compound; space group; functional; remark; highest zone-center phonon frequency [cm-1]
rhombohedral ordered Mg2Sn0.5Ge0.5; No. 166; DFT-r2SCAN; without LO-TO splitting; 273